Computed values

r2SCAN+rVV10 run on 6R-S2Ta, Sn replacing Ta (SnTa) (site 2 of 2), site fraction 1/8 finished: N(E) within ~0.4 eV of EF = 0.412 states/eV per atom
AM05 run on GeNiTi in P31m, neutral Ge vacancy defect (VGe) (next to 6 Ni and 3 Ti), cell size N_atoms = 27 finished: N(E) within ~0.4 eV of EF = 0.776 states/eV per atom
vdW-DF3-opt2 run on Hf3Si2 in P4/mbm, Ga replacing Hf (GaHf) (4-fold site), site fraction 1/18 finished: N(E) within ~0.4 eV of EF = 0.578 states/eV per atom
MS-B86bl run on Cu5Si in Cm, neutral Si-on-Cu antisite (site 3 of 5), 36-atom cell finished: N(E) within ~0.4 eV of EF = 0.288 states/eV per atom
GGA-PBEsol run on LaCu2GeSi in I4mm, Bi substituting for Si, 1 in 5 finished: N(E) within ~0.4 eV of EF = 0.257 states/eV per atom
DFT-LDA run on L12 Rh3Ta finished: N(E) within ~0.4 eV of EF = 0.621 states/eV per atom
r2SCAN+SOC run on AlCuPt2 in I4/mmm finished: N(E) within ~0.4 eV of EF = 0.249 states/eV per atom
r2SCAN meta-GGA run on A15 GeMo3 in Pm-3n, Nb replacing Ge (NbGe), site fraction 1/8 finished: N(E) within ~0.4 eV of EF = 0.535 states/eV per atom
r2SCAN meta-GGA run on InNTi2 in P63/mmc, Pd replacing Ti (PdTi), site fraction 1/16 finished: N(E) within ~0.4 eV of EF = 0.468 states/eV per atom
GGA-PBEsol run on In12SnBi3 in P4/mmm (remark: doubtful) finished: N(E) within ~0.4 eV of EF = 0.472 states/eV per atom
GGA-PBEsol run on CaCu2Si in P63/mmc, Pt substituting for Cu, 1 in 16 finished: N(E) within ~0.4 eV of EF = 0.364 states/eV per atom
GGA-PBEsol run on Cr3Si-type Mo3Si, In replacing Si (InSi), with 25% indium finished: N(E) within ~0.4 eV of EF = 0.486 states/eV per atom
r2SCAN+D3(BJ)+SOC run on C7Si6Ta in R3m, Ge replacing C (GeC) (site 7 of 7), with 14.3% germanium finished: N(E) within ~0.4 eV of EF = 0.185 states/eV per atom
GGA-PBEsol run on Si4GeSn3 in Cmm2, neutral Sn vacancy (next to 2 Si and 2 Sn), 32-atom cell finished: N(E) within ~0.4 eV of EF = 0.241 states/eV per atom
HSEsol run on Co2FeSi in Fm-3m, Cu replacing Co (CuCo), site fraction 1/16 finished: N(E) within ~0.4 eV of EF = 0.162 states/eV per atom, spin polarization near EF = 38.44 %, total magnetic moment per cell = 46.08 μ_B, largest single-site spin moment (m_max) = 3.292 μ_B
GGA-PBEsol run on La3Pd4 in R-3, neutral Pd vacancy defect (VPd) (site 1 of 3), cell size N_atoms = 28 finished: N(E) within ~0.4 eV of EF = 0.648 states/eV per atom
HSEsol run on Co2Si2Zr in I4/mmm, In replacing Co (InCo), with 10% indium finished: N(E) within ~0.4 eV of EF = 0.344 states/eV per atom
r2SCAN meta-GGA run on FeGe4La2Rh in Pm finished: N(E) within ~0.4 eV of EF = 0.441 states/eV per atom
r2SCAN meta-GGA run on Au2CaSi2 in I4/mmm finished: N(E) within ~0.4 eV of EF = 0.276 states/eV per atom
vdW-DF3-opt1 run on In3O2Sr9 in P-3m1, neutral interstitial In (In(i)), cell size N_atoms = 28 finished: N(E) within ~0.4 eV of EF = 0.872 states/eV per atom
r2SCAN meta-GGA run on Fe3GaTa2 in P63/mmc, Pb replacing Ga (PbGa), site fraction 1/6 finished: N(E) within ~0.4 eV of EF = 0.698 states/eV per atom, spin polarization near EF = 44.33 %, total magnetic moment per cell = 32.34 μ_B, largest single-site spin moment (m_max) = 2.172 μ_B
optPBE-vdW run on Nb2Pd9Y in I4/mmm, Zn replacing Pd (ZnPd) (site 1 of 4), site fraction 1/18 finished: N(E) within ~0.4 eV of EF = 0.474 states/eV per atom
r2SCAN+SOC run on Ge4Ta3Zr2 in P21/c finished: N(E) within ~0.4 eV of EF = 0.344 states/eV per atom
rev-vdW-DF2 run on Ni3Sn4 in R-3m finished: N(E) within ~0.4 eV of EF = 0.412 states/eV per atom